Crystal, Symmetry, Case, Functional, Remark, Result
amorphous In-Ga-Zn oxide (In:Ga:Zn = 3:2:1), -, "O atom (bonded to 2 In and 1 Ga at 1.86 to 2.20 Å), defect-free, quenched sample 5", r2SCAN meta-GGA, such values missed their lab check; a learned potential made the glass, electric quadrupole coupling constant C_Q of the O-17 nucleus 4.34 MHz; η (EFG) 0.57
product complex of the gas-phase silylation Co(acac)2 + Si2H6 → Co(SiH3)(acac) + SiH3OC(CH3)(CHC(CH3)(O)), -, quartet; acac: acetylacetonate, PBE0-D3(BJ)//ωB97X-D3(BJ), not checked against measurements, enthalpy relative to the separated reactants at 298 K 54.4 kJ mol⁻¹
reaction AlHBr* → AlH* + Br* on Al-terminated D023-ZrAl3(110), -, -, harmonic transition-state theory on r2SCAN+rVV10//rev-vdW-DF2, the same calculation in rev-vdW-DF2 missed its lab check on barriers, "log₁₀ of the forward rate constant kf (s⁻¹) at 200 °C 10.9; log₁₀ of the forward rate constant kf (s⁻¹) at 300 °C 11.2; log₁₀ of the forward rate constant kf (s⁻¹) at 400 °C 11.5; log10 kb (s⁻¹ per site, unit coverages) at 300 °C 9.7"
reactant complex of the gas-phase ligand exchange MoOCl3 + Al(N(CH3)2)3 → MoO(N(CH3)2)Cl2 + Al(N(CH3)2)2Cl, -, doublet, ωB97X-D3(BJ), -, total spin population on the atoms of the first reactant 0.96
In-Ga-O in the amorphous phase (In:Ga at. ratio 1:2), -, "O atom (bonded to 1 In and 2 Ga; to 1 In and 3 Ga without the defect; 3.62 Å from the defect) at an O vacancy (charge 0; the missing O was bonded to 2 In and 1 Ga; nearest metals Ga at 1.4 Å, In at 2.1 Å, In at 2.5 Å, Ga at 2.9 Å and Ga at 3.3 Å)", LAK on r2SCAN geometries, such values missed their lab check; a learned potential made the glass, electric quadrupole coupling constant C_Q of the O-17 nucleus 5.45 MHz
"near-interface Ga dangling bond backed by three N, SiO2 on the polar faces of GaN", -, "0.7 Å into the GaN from interface 1, the Ga face, (0001), of GaN against SiO2, total charge 0, reaction: Ga• + NH3 → Ga-NH2 + H", r2SCAN + transition-state theory with a kT/h prefactor, "one path at one site in one model; the released atom ends up bonded, not free; only one step of a longer route, starting from an intermediate; not checked against measurements", log10 of the ZPE-corrected forward rate constant in s⁻¹ at 125 °C -2.4; log10 of the ZPE-corrected forward rate constant in s⁻¹ at 400 °C 4.1; common logarithm of the zero-point-corrected back-reaction rate in s⁻¹ at 125 °C 9.6; common logarithm of the zero-point-corrected back-reaction rate in s⁻¹ at 400 °C 11.2
α-quartz silicon(IV) oxide, P3221, "P-Ga pair (P_{Si}–Ga_{Si}), in its lowest form at each charge", HSE06 hybrid DFT, not checked against measurements, "trap level Et − Ev (+1/0) 0.48 eV; pressure coefficient of ε(+1/0) − EV 7 meV/GPa; d(EC − ET)/dp, +1/0 level 98 meV/GPa"
the aqueous cleavage of the Si-N bond of SiF3-NHSiH3 (a cluster model of silicon nitride) by HF, -, "4 further explicit waters, etchant at 1 mol/L, an alternative to the lowest path found, associative path", LC-ωPBE-D3(BJ)/SMD//B3LYP-D4, this method missed its lab check; ωB97M-V's Si-N barriers are far below those from measured etch rates, Gibbs energy of activation at 25 °C taken as the largest increase from the reactants or any preceding minimum 49.0 kJ mol⁻¹